Q: What does PBE+D3(BJ) give for a sheet of diantimony tritelluride (No. 62) (layer count 2)?
A: The ionisation energy is 4.60 eV.

Q: What does RPBE+D3 give for the (10-10) surface of B4 magnesium selenide (7.3 Å thick layer)?
A: The ionisation energy is 6.35 eV.